At the r2SCAN meta-GGA level, Sc3PSe2 (C2/m) shows a shortest Sc–P bond length of 2.59 Å and a shortest Sc–Se bond length of 2.70 Å.
At the r²SCAN+U level, Co2CrTi3(PO4)6 (R3) shows a shortest P–O bond length of 1.50 Å, a shortest Ti–O bond length of 1.86 Å, a shortest Cr–O bond length of 1.94 Å and a shortest Co–O bond length of 2.14 Å.
At the r2SCAN meta-GGA level, PaCoGeH (P-6m2) shows a shortest Co–H bond length of 1.83 Å, a shortest Co–Ge bond length of 2.41 Å and a shortest Pa–H bond length of 2.41 Å.
According to r2SCAN meta-GGA, Fe2CoRh (P4/mmm) has a shortest Fe–Co bond length of 2.54 Å and a shortest Fe–Rh bond length of 2.54 Å.
According to r²SCAN+rVV10, Y6Bi3SbSe2 (C2/m) has a shortest Y–Se bond length of 2.98 Å, a shortest Y–Sb bond length of 3.03 Å and a shortest Y–Bi bond length of 3.07 Å.
At the r2SCAN meta-GGA level, HfMn4In (F-43m) shows a smallest manganese–manganese separation d_min of 2.56 Å, a shortest Hf–Mn bond length of 3.02 Å and a shortest Mn–In bond length of 3.02 Å.
According to r2SCAN meta-GGA, Lu3Pd4 (R-3) has a shortest Lu–Pd bond length of 2.81 Å and a smallest palladium–palladium separation d_min of 2.83 Å.
At the r²SCAN+U level, Li2Mn(AsO4)(CO3) (P2_1/m) shows a shortest C–O bond length of 1.26 Å, a shortest As–O bond length of 1.68 Å, a shortest Mn–O bond length of 1.90 Å and a shortest Li–O bond length of 1.98 Å.
At the r2SCAN meta-GGA level, IrSi3As2 (P1) shows a smallest silicon–silicon separation d_min of 2.33 Å, a shortest Ir–Si bond length of 2.34 Å and a shortest Si–As bond length of 2.35 Å.
At the r2SCAN meta-GGA level, Ta7Nb9 (Pm-3m) shows a smallest niobium–niobium separation d_min of 2.86 Å and a shortest Ta–Nb bond length of 2.86 Å.
At the r2SCAN meta-GGA level, YAg2Sn2 (I4/mmm) shows a smallest tin–tin separation d_min of 2.74 Å, a shortest Ag–Sn bond length of 2.76 Å and a shortest Y–Sn bond length of 3.38 Å.
At the r2SCAN meta-GGA level, Sc8CoAl2 (Immm) shows a shortest Sc–Co bond length of 2.49 Å, a shortest Sc–Al bond length of 3.04 Å and a smallest scandium–scandium separation d_min of 3.05 Å.
According to r2SCAN meta-GGA, Sr12MgAg5 (Immm) has a smallest silver–silver separation d_min of 2.85 Å, a shortest Sr–Ag bond length of 3.25 Å and a shortest Sr–Mg bond length of 3.86 Å.
According to r²SCAN+rVV10, TaVW2S8 (Pmm2) has a shortest V–S bond length of 2.36 Å, a shortest W–S bond length of 2.39 Å and a shortest Ta–S bond length of 2.43 Å.
According to r²SCAN+rVV10, C9H5N3 (P21/c) has a shortest C–H bond length of 1.08 Å and a shortest C–N bond length of 1.16 Å.
At the r2SCAN meta-GGA level, LaAu3Ga2 (C2/m) shows a shortest Au–Ga bond length of 2.52 Å and a shortest La–Au bond length of 3.25 Å.
At the r2SCAN meta-GGA level, La3Al2Ge4 (C2/m) shows a shortest Al–Ge bond length of 2.48 Å, a shortest La–Ge bond length of 3.22 Å and a shortest La–Al bond length of 3.23 Å.
At the r2SCAN meta-GGA level, Sr8Mg (I4/mmm) shows a shortest Sr–Mg bond length of 3.84 Å and a smallest strontium–strontium separation d_min of 4.04 Å.
At the r²SCAN+rVV10 level, CaSnSe3 (R-3) shows a shortest Sn–Se bond length of 2.69 Å and a shortest Ca–Se bond length of 2.88 Å.
At the r2SCAN meta-GGA level, Cu2Ge (P-62m) shows a shortest Cu–Ge bond length of 2.45 Å.
According to r2SCAN meta-GGA, ZrTi3In2N2 (P3m1) has a shortest Ti–N bond length of 2.09 Å, a shortest Zr–N bond length of 2.28 Å and a shortest Ti–In bond length of 2.98 Å.
At the r²SCAN+rVV10 level, Ag5PTe6 (C2/m) shows a shortest Ag–Te bond length of 2.79 Å and a shortest P–Te bond length of 2.80 Å.
At the r2SCAN meta-GGA level, Ba4Ge2O (P2_1/m) shows a shortest Ba–O bond length of 2.43 Å and a smallest germanium–germanium separation d_min of 2.68 Å.
According to r²SCAN+U, KPuO2 (R-3m) has a shortest Pu–O bond length of 2.40 Å and a shortest K–O bond length of 2.83 Å.
At the r2SCAN meta-GGA level, Zr4Ti2Zn3C3 (C2/c) shows a shortest Ti–C bond length of 2.12 Å, a shortest Zr–C bond length of 2.30 Å and a smallest zinc–zinc separation d_min of 2.57 Å.
At the r2SCAN meta-GGA level, NaCr3S5 (C2/m) shows a shortest Cr–S bond length of 2.34 Å and a shortest Na–S bond length of 2.94 Å.
At the r²SCAN+rVV10 level, ZnV2Te4 (I4_1/amd) shows a shortest Zn–Te bond length of 2.61 Å and a shortest V–Te bond length of 2.76 Å.
At the r2SCAN meta-GGA level, Nb2Ru3Zn2 (C2/m) shows a smallest zinc–zinc separation d_min of 2.53 Å, a shortest Ru–Zn bond length of 2.58 Å and a shortest Nb–Ru bond length of 2.61 Å.
At the r2SCAN meta-GGA level, ScPaGeO6 (P-31c) shows a shortest Ge–O bond length of 1.90 Å, a shortest Sc–O bond length of 2.09 Å and a shortest Pa–O bond length of 2.20 Å.
At the r²SCAN+rVV10 level, C20H13ClO2S (P-1) shows a shortest C–H bond length of 1.08 Å, a shortest C–O bond length of 1.36 Å, a smallest carbon–carbon separation d_min of 1.38 Å, a shortest O–S bond length of 1.49 Å and a shortest C–Cl bond length of 1.74 Å.
According to r²SCAN+rVV10, TlYSeS (P6_3mc) has a shortest Y–S bond length of 2.74 Å, a shortest Y–Se bond length of 2.87 Å and a shortest Tl–Se bond length of 3.23 Å.
According to r²SCAN+rVV10, Cs3Ac2NpS6 (C2/m) has a shortest Np–S bond length of 2.87 Å, a shortest Ac–S bond length of 3.00 Å and a shortest Cs–S bond length of 3.51 Å.